{"compound": "SiH3I(ads) → SiH2I(ads) + H(ads) on Si-terminated Mo5Si3(110)", "method": "rev-vdW-DF2", "remark": "this method missed its lab check; it probably has a faster way to split; no saddle, as the path falls straight to the products", "energy of the proposed path's top above the adsorbed reactant [eV]": 0.16, "energy of the proposed path's top relative to the gas-phase reactant [eV]": -1.25}
{"compound": "reaction AlH3(N(CH3)3)* → AlH3* + N(CH3)3* on Al/Ir-terminated IrAl(110) precovered with 9.8 F per nm²", "system": "1.02 nm² cell", "method": "RPBE//rev-vdW-DF2", "remark": "the surface itself rearranges; a bond is so stretched that an adsorbate may be little more than its pieces; the layer rearranges into a lower form than its reference; it may split as it lands; the layer has a lower arrangement that the search missed; counts from the reactant's rearranged layer; the search may have missed a lower arrangement of the layer; may include a further rebuilding of the surface; no saddle was found on the path", "energy of the proposed path's top above the adsorbed reactant [eV]": 0.45}
{"compound": "O3(ads) → O2(ads) + O(ads) on Rh(211) at a CH2CHCH2 precoverage of 2.8 nm⁻²", "system": "1.07 nm² cell", "method": "RPBE//rev-vdW-DF2", "remark": "an adsorbed state may be short-lived; it may split as it lands; the layer rearranges into a higher form than its reference, and a lower one may exist; no saddle, as the path falls straight to the products", "energy of the proposed path's top above the adsorbed reactant [eV]": 0.07}
{"compound": "reaction Hf(cyclo[CCHCHCHCH])CpCl2* → HfCpCl2* + cyclo[CCHCHCHCH]* on Si-terminated HfSi(210) (axes b < c < a)", "method": "optB88-vdW//rev-vdW-DF2", "remark": "the same calculation in rev-vdW-DF2 missed its lab check; an adsorbate's ring lies on the surface, and has nearly left its metal; no saddle was found on the path", "energy of the proposed path's top above the adsorbed reactant [eV]": 0.55}
{"compound": "reaction Ru(chd)(CO)3* → Ru(cyclo[CH2CHCHCHCHCH])(CO)3* + H* on Ru(10-15) precovered with 1.2 chd per nm²", "system": "1.69 nm² cell, chd: 1,3-cyclohexadiene", "method": "RPBE//rev-vdW-DF2", "remark": "an adsorbed state may be short-lived; no saddle, as the path falls straight to the products", "energy of the proposed path's top above the adsorbed reactant [eV]": 0.52}
{"compound": "decomposition of surface-bound SiBrI3 to surface-bound SiBrI2 and I on Si-terminated ZrSi2(021) (c < a < b)", "method": "RPBE//rev-vdW-DF2", "remark": "an adsorbed state has a lower form, perhaps behind a barrier; no saddle, as the path falls straight to the products; the reactant is unbound in this method, so this means little; the top lies below the separated reactants or products", "energy of the proposed path's top above the adsorbed reactant [eV]": -0.37}
{"compound": "the reaction Ti(CH3)2* → Ti(CH3)* + CH3* on Si/Ti-terminated C54-TiSi2(131) (axes a < b < c)", "method": "optB88-vdW//rev-vdW-DF2", "remark": "the same calculation in rev-vdW-DF2 missed its lab check; the surface itself rearranges; no saddle was found on the path", "energy of the proposed path's top above the adsorbed reactant [eV]": 1.09}
{"compound": "reaction Al(N(CH3)2)2(CH3)* → Al(N(CH3)2)2* + CH3* on Al-terminated D023-ZrAl3(110)", "method": "rev-vdW-DF2", "remark": "this method missed its lab check; no saddle was found on the path", "energy of the proposed path's top above the adsorbed reactant [eV]": 0.50, "energy of the proposed path's top relative to the gas-phase reactant [eV]": -2.31}
{"compound": "reaction AlCl3* → AlCl2* + Cl* on Al-terminated γ-TiAl(110) precovered with 8.8 CH3 per nm²", "system": "1.37 nm² cell", "method": "optB88-vdW//rev-vdW-DF2", "remark": "the same calculation in rev-vdW-DF2 missed its lab check on clean surfaces' barriers; the surface itself rearranges; the layer rearranges into a lower form than its reference; the layer has a lower arrangement that the search missed; counts from the reactant's rearranged layer; the search may have missed a lower arrangement of the layer; may include a further rebuilding of the surface; the layer is metastable; no saddle, and the path may rise further", "energy of the proposed path's top above the adsorbed reactant [eV]": 0.14}
{"compound": "reaction TiCpNCl3* → TiCpCl3* + N* on N/Ti-terminated TiN(100)", "method": "optB88-vdW//rev-vdW-DF2", "remark": "the same calculation in rev-vdW-DF2 missed its lab check; no saddle was found on the path", "energy of the proposed path's top above the adsorbed reactant [eV]": 2.76}
{"compound": "the reaction Al(CH3CH(CH2)CH3)(Cp)* → Al(Cp)* + CH3CH(CH2)CH3* on Al/Ru-terminated RuAl(110)", "method": "RPBE//rev-vdW-DF2", "remark": "an adsorbate's ring lies on the surface, and has nearly left its metal; the barrier may be far too high, as the top wasn't joined to the reactant; no saddle, as the path falls straight to the products", "energy of the proposed path's top above the adsorbed reactant [eV]": 1.14}
{"compound": "the reaction SiHCl* → SiH* + Cl* on Si/Ti-terminated Ti5Si3(0001)", "method": "r²SCAN+rVV10//rev-vdW-DF2", "remark": "the same calculation in rev-vdW-DF2 missed its lab check; run without spin, with rev-vdW-DF2's change with spin added; the program warned about an electronic state; no saddle, and the path may rise further", "energy of the proposed path's top above the adsorbed reactant [eV]": 0.19}
{"compound": "the reaction SiH2CH3* → SiHCH3* + H* on Ni/Si-terminated NiSi(010) (axes b < a < c)", "method": "r²SCAN+rVV10//rev-vdW-DF2", "remark": "the same calculation in rev-vdW-DF2 missed its lab check; a bond is so stretched that an adsorbate may be little more than its pieces; the path may not begin at the reactant's pose; no saddle, as the path falls straight to the products", "energy of the proposed path's top above the adsorbed reactant [eV]": 0.09}